DFT results

| crystal | symmetry | case | functional | remark | result |
|---|---|---|---|---|---|
| FePt2Ni | P4/mmm, #123 | substitutional Ge on the Ni site (GeNi), 1/8 substitution | DFT-PBEsol | - | density of states within about 0.4 eV of the Fermi energy 0.983 states/eV per atom; electron spin polarization in an energy window around E_F -56.19 %; M_tot per cell 35.42 μB; maximum spin magnetic moment on a single atom 3.104 μB |
| SnGe8C | Cm, #8 | neutral Ge monovacancy (VGe) (site 5 of 8), periodic cell with 30 atoms | DFT-PBEsol | doubtful: a label or description may not fit the structure that was computed | density of states within about 0.4 eV of the Fermi energy 0.240 states/eV per atom |